Relaxed structures from a DFT study of a vacancy of Si next to interstitial H in SiO2 (P3221)

They can include metastable forms and reference structures, such as a clean host or a free molecule. Learned potentials proposed many of the starting structures, and made any amorphous part.

A periodic cell (HO96Si47, charge -2, net moment 1 μB), relaxed in HSE06:
144
Lattice="-12.2981 4.2602 0 -2.4596 -12.7805 0 7.3788 4.2602 10.8321" pbc="T T T"
Si -3.537 -6.315 0.045
O -11.985 2.449 0.517
O -7.043 2.46 0.543
O -4.498 -10.4 0.594
O -6.863 -6.128 0.599
O -2.066 -6.042 0.638
O -4.551 -1.764 0.606
O -9.486 -1.665 0.643
O -9.501 1.746 1.05
O -4.557 1.815 1.11
O -9.352 -6.662 1.187
O -11.901 -2.425 1.209
O -7.012 -2.382 1.163
O -2.117 -2.429 1.222
O -4.461 -6.751 1.299
Si -10.851 -5.994 1.297
O -2.16 -11.332 1.614
O -11.886 -7.19 1.674
Si -6.031 2.044 1.72
Si -10.915 2.166 1.684
Si -1.06 -6.443 1.831
Si -3.602 -2.249 1.816
Si -8.471 -2.14 1.791
Si -3.632 -10.784 1.902
Si -5.956 -6.543 1.855
O -4.123 -3.64 2.439
O -6.504 0.672 2.423
O -6.469 -7.908 2.536
O -8.905 -3.514 2.488
Si 1.552 0.871 2.452
O -1.577 -7.747 2.619
O 0.895 -3.323 2.599
O -1.934 0.777 2.622
O -10.777 3.512 2.554
O -10.91 -5.14 2.694
O -3.553 -9.496 2.873
O -0.981 -5.2 2.86
O -8.434 -1.001 2.931
O -5.976 3.183 2.859
O -5.997 -5.376 2.971
O -3.629 -1.159 2.999
Si -9.968 -4.156 3.514
Si -7.502 -8.525 3.61
Si -2.628 -8.422 3.639
Si -5.079 -4.219 3.609
Si -0.091 -4.092 3.608
Si -7.463 0.096 3.581
Si -2.789 0.006 3.725
O 1.395 1.349 3.995
O -8.442 -7.38 4.226
O -6.018 -3.057 4.204
O -10.883 -3.008 4.18
O -8.369 1.272 4.204
O -3.585 -7.288 4.26
O -1.103 -3.044 4.28
O -3.802 1.041 4.409
O -9.147 -4.899 4.691
O -4.179 -4.818 4.803
O 0.809 -4.785 4.753
O -6.587 -0.564 4.759
O -1.799 -0.606 4.837
O -4.211 3.573 4.811
O -1.83 -9.117 4.857
O -8.805 3.824 4.867
Si 1.169 2.211 5.337
Si -8.61 -6.256 5.364
Si 1.299 -6.191 5.366
Si -6.089 -1.961 5.396
Si -8.497 2.3 5.432
Si -3.696 -6.21 5.455
Si -1.245 -1.972 5.479
Si -3.718 2.21 5.522
O -4.645 -1.746 6.047
O -7.199 -5.991 6.086
O -2.256 -5.973 6.133
O -9.575 -1.723 6.067
O 0.201 -1.693 6.125
O -2.238 2.395 6.095
O 2.581 2.427 6.087
O -7.111 2.488 6.203
O 0.238 -6.731 6.449
O 2.655 -2.484 6.42
O 0.151 1.533 6.396
O -4.747 -6.764 6.537
O -7.131 -2.471 6.51
O -7.204 5.999 6.464
O -2.233 -2.572 6.582
O -4.681 1.779 6.724
Si -6.18 -6.507 7.238
Si -1.172 -6.521 7.193
Si -8.559 -2.25 7.212
Si -3.688 -2.297 7.246
Si 1.264 -2.251 7.192
Si -1.241 1.779 7.244
Si 3.671 1.971 7.174
Si -6.127 1.947 7.373
O -1.647 -7.931 7.788
O -9.082 -3.664 7.79
O -4.236 -3.706 7.777
O 0.785 -3.661 7.8
O -4.263 4.87 7.845
O -6.65 0.557 7.948
O 3.262 0.593 7.899
O -1.818 0.507 7.975
O -0.971 3.002 8.297
O 3.801 3.117 8.305
O -0.997 -5.468 8.4
O -6.07 -5.443 8.411
O 3.764 -5.415 8.376
O -3.586 -1.195 8.376
O 1.447 -1.206 8.399
O -6.06 3.062 8.532
Si -0.105 4.18 8.935
Si 2.302 -8.548 8.959
Si -0.064 -4.308 9.011
Si -5.182 -4.197 9.034
Si -7.53 -0.131 9.143
Si 2.358 -0.062 9.062
Si -5.116 4.249 9.067
Si -2.77 -0.192 9.368
O 1.384 -7.41 9.629
O -3.458 1.284 9.639
O -1.038 5.309 9.603
O -0.984 -3.214 9.722
O -6.066 -3.107 9.666
O 1.425 1.07 9.718
O -6.109 5.356 9.686
O 3.842 -3.2 9.758
O -4.106 -4.937 10.046
O 0.956 -4.9 10.115
H -6.333 -1.791 10.063
O -1.33 -0.65 10.062
O 0.886 3.611 10.081
O 5.66 3.6 10.133
O 3.296 -0.688 10.213
O -4.133 3.72 10.232
O -6.673 -0.813 10.272
Si -1.124 6.497 10.703
Si 1.411 -6.289 10.786
Si -0.968 -2.014 10.811
O -3.66 -0.873 10.817
Si -3.566 2.325 10.831
Si 1.368 2.261 10.797
Si 6.203 2.251 10.804

A periodic cell (HO96Si47, charge -3), relaxed in HSE06:
144
Lattice="-12.2981 4.2602 0 -2.4596 -12.7805 0 7.3788 4.2602 10.8321" pbc="T T T"
Si -5.929 -10.506 0.035
Si -8.565 -6.287 0.049
Si -1.153 -2.031 0.01
H -12.731 -5.378 0.136
O -11.808 -5.741 0.432
O -9.56 -1.77 0.617
O -7.091 2.579 0.601
O -4.482 -10.344 0.663
O -7.105 -6.011 0.688
O -2.201 -5.974 0.689
O -4.651 -1.773 0.667
O -12.01 2.404 0.671
O -4.639 -6.774 1.118
O -11.999 -2.492 1.15
O -7.105 -2.532 1.118
O -4.6 1.845 1.125
O -9.575 -6.713 1.215
O -2.19 -2.513 1.156
O -9.513 1.8 1.164
O -1.979 -11.179 1.705
Si -11.122 -6.371 1.689
Si -6.072 2.052 1.733
Si -1.169 -6.56 1.78
Si -6.07 -6.542 1.798
Si -8.551 -2.26 1.772
Si -3.636 -2.287 1.817
Si -10.968 2 1.821
Si -3.46 -10.842 1.888
O -6.598 -7.918 2.442
O -11.61 -7.757 2.38
O -4.138 -3.688 2.436
O -9.061 -3.626 2.437
O -6.591 0.653 2.354
O -1.668 -7.907 2.474
O -11.422 0.597 2.485
O -1.886 0.66 2.471
O -1.022 -5.428 2.948
O -8.43 -1.125 2.911
O -6.016 3.118 2.944
O -3.692 -9.616 3.006
O -5.979 -5.45 2.985
O -10.981 -5.333 2.964
O -3.605 -1.211 3.011
O 1.373 -1.146 2.974
Si -7.475 0.009 3.543
Si -10.017 4.327 3.527
Si -7.518 -8.552 3.602
Si -2.635 -8.569 3.576
Si -9.985 -4.262 3.602
Si -5.058 -4.296 3.617
Si -0.098 -4.295 3.606
Si -2.69 -0.027 3.636
O -3.475 -7.354 4.245
O -5.999 -3.148 4.226
O -1.043 -3.142 4.218
O -8.41 1.115 4.232
O -8.434 -7.429 4.292
O -10.794 -3.082 4.337
O -3.657 1.024 4.387
O 1.39 1.042 4.437
O -8.963 3.646 4.588
O -1.695 -9.185 4.749
O -9.009 -4.923 4.706
O -6.498 -0.63 4.651
O -4.119 3.581 4.736
O -4.136 -4.899 4.792
O 0.802 -4.889 4.809
O -1.715 -0.666 4.759
Si -8.522 2.297 5.33
Si -8.512 -6.274 5.41
Si -3.613 -6.288 5.427
Si -6.077 -2.011 5.378
Si -1.187 -2.041 5.392
Si 1.35 -6.241 5.503
Si -3.65 2.222 5.458
Si 1.293 2.262 5.458
O -7.096 2.514 6.046
O -7.071 -6.031 6.075
O -2.198 -5.999 6.143
O -4.642 -1.83 6.068
O 0.239 -1.756 6.079
O -2.185 2.465 6.084
O 2.739 2.563 6.114
O -9.586 -1.665 6.278
O -7.17 -2.459 6.442
O -4.65 -6.887 6.502
O -2.194 -2.596 6.508
O 2.713 -2.422 6.457
O 0.261 -6.796 6.558
O -4.652 1.829 6.648
O -7.09 6.055 6.559
O 0.294 1.832 6.653
Si -6.067 -6.594 7.22
Si -3.637 -2.375 7.22
Si 1.301 -2.228 7.191
Si -6.143 1.977 7.246
Si 3.771 2.046 7.236
Si -1.154 -6.512 7.256
Si -1.18 2.021 7.263
Si -8.467 -2.212 7.356
O -4.063 -3.782 7.832
O -6.636 0.588 7.827
O -4.211 4.795 7.791
O -1.683 -7.888 7.903
O -9.034 -3.638 7.87
O 0.808 -3.594 7.881
O -1.657 0.632 7.904
O 3.275 0.652 7.873
O -3.474 -1.197 8.309
O 1.4 -1.1 8.339
O -5.893 -5.591 8.422
O -0.986 -5.412 8.42
O -6.109 3.11 8.405
O 3.867 3.142 8.408
O -1.138 3.17 8.403
O 3.955 -5.412 8.535
Si -5.216 -4.18 8.982
Si -2.61 -0.063 9.02
Si 2.336 0.014 9.02
Si -5.111 4.22 9
Si 2.368 -8.504 9.052
Si -0.061 -4.263 9.069
Si -0.186 4.298 9.053
O -6.242 -3.073 9.201
Si -7.365 -0.01 9.204
O 3.835 -3.065 9.591
O 1.393 1.166 9.641
O 1.424 -7.382 9.709
O -3.526 1.096 9.652
O -6.008 5.373 9.676
O -1.085 5.464 9.683
O -1.032 -3.183 9.76
O -4.147 3.586 10.127
O 0.937 -4.869 10.176
O -4.242 -4.793 10.2
O -1.632 -0.664 10.15
O 3.226 -0.608 10.202
O 0.747 3.641 10.199
O 5.719 3.603 10.204
O -6.43 -0.241 10.407
Si 3.769 -2.024 10.795
Si -3.637 2.213 10.798
Si 1.289 2.259 10.819
Si -1.199 6.64 10.803
